When AlInAs2 in P3m1, #156 ((11-20) in-plane biaxial strain of -2%) is calculated with DFT-HSE06, the average volume per atom is 24.9 Å³/atom.
When Heusler GaFe2Ti is calculated with DFT-PBEsol, the avg. Fermi velocity vF is 1.992 10⁵ m/s, the spin polarisation of the electronic states near the Fermi level is -80.34 % and the maximum local spin moment is 0.584 μB.
When CrMo4Si3 in I4/mcm, #140 ((100) in-plane biaxial strain of -0.5%) is calculated with DFT-r2SCAN, the average volume per atom is 13.6 Å³/atom.
When GaAlCo4Nb2 in I-4m2, #119 is calculated with DFT-PBEsol, the average volume per atom is 12.6 Å³/atom.
When PbZrBa2O6 in C2/m, #12 is calculated with r2SCAN+rVV10, the theoretical energy band gap is 2.64 eV.
We ran DFT-r2SCAN on GaIn2N3 in P3m1, #156 and found that its theoretical energy band gap is 0.36 eV.
When RuCa2O4 in Cmce, #64 (under 12 GPa) is calculated with DFT-PBEsol, the magnetic moment per atom is 0.14 μB per atom.
When Cd7HgS6Se2 in P3m1, #156 is calculated with PET-OMat-S (machine-learned potential), the average volume per atom is 27.2 Å³/atom.
When Fe2Pd2Ni3 in C2/m (-0.8% biaxial strain in the (001) plane) is calculated with DFT-PBEsol, the d_max from Fe to its first coordination shell is 2.673 angstrom and the (001) out-of-plane strain is 0.859 %.
When AlBa2O4 in I4/mmm, #139 is calculated with DFT-HSE06, the electronic density of states near the Fermi level (within about 0.2 eV) is 0.611 states/eV per atom, the isotropic shear modulus μ (Hill approximation) is 48.48 GPa, the modulus of elasticity (Hill average) is 124.2 GPa, the C11 is 150.5 GPa, the C12 is 88.49 GPa and the C13 is 55.81 GPa.
When Ni3Pt2Co3 in R-3m, #166 is calculated with EAM (force field) (remark: without LO-TO splitting), the highest phonon wavenumber at q = 0 (without LO–TO splitting) is 278 cm-1.
When Ni3CoV4Si4 in Pmm2, #25 (under 2 GPa) is calculated with DFT-r2SCAN, the electronic density of states near the Fermi level (within about 0.4 eV) is 0.563 states/eV per atom.
We ran DFT (LDA) on SnBa2Te3 in P-3m1, #164 and found that its average volume per atom is 37.1 Å³/atom.
We ran PET-OMat-S (machine-learned potential) on TiRuBi2O6 in C2/m, #12 (under 4 GPa) and found that its average volume per atom is 12.5 Å³/atom.
When W2Ru5Ni in Amm2 is calculated with DFT-r2SCAN, the average volume per atom is 13.7 Å³/atom.
We ran r2SCAN+rVV10 on MoTiNbSe6 in P3m1, #156 (at the lattice parameters of NbTiMoS6) and found that its electronic density of states near the Fermi level (within about 0.2 eV) is 0.390 states/eV per atom.
We ran DFT-PBEsol on Zr4VB3N2 in R-3m and found that its electronic density of states near the Fermi level (within about 0.2 eV) is 0.280 states/eV per atom.
We ran DFT-PBEsol on GaCd8Si in P1, #1 and found that its E_f is 0.13 eV per atom.
We ran DFT-PBEsol on Sn6CoMn5 in Immm, #71 and found that its E_f is -0.05 eV per atom.
When AgNCO in R3m, #160 (at the lattice parameters of NaNCO) is calculated with DFT-PBEsol, the lowest zone-centre optic mode frequency (negative when imaginary) is 56.12 cm-1, the average high-frequency dielectric constant is 3.616 and the orientationally averaged refractive index in the long-wavelength limit is 1.902.
When Nb2Sn3S10 in C2/m is calculated with HSE06+D3(BJ) (remark: doubtful: it includes the strain energy of another functional's geometry), the E_f is -0.78 eV per atom.
When Sr2MgCd3Sb2Bi2 in Cm, #8 is calculated with DFT-PBEsol, the electronic density of states near the Fermi level (within about 0.2 eV) is 0.029 states/eV per atom.
When VS2 in P42/mnm, #136 is calculated with DFT (LDA), the electronic density of states near the Fermi level (within about 0.2 eV) is 0.869 states/eV per atom.
When CuRhLu2Ge4 in Amm2, #38 (-2% uniaxial deformation along [010]) is calculated with DFT-r2SCAN, the cell length a is 4.291 angstrom, the cell length b is 3.879 angstrom, the c is 17.29 angstrom, the density is 9.316 g/cm^3, the ⟨dNN⟩ is 2.533 angstrom and the minimum distance from Lu to its nearest neighbors is 2.999 angstrom.